First-principles data

When orthorhombic ZrMoSi4C6 (Pmm2) is calculated with MACE-MPA-0 (machine-learned potential), the energy of formation is -0.08 eV/atom.
When C15 TaV2 is calculated with WC, the energy of formation is -0.11 eV/atom.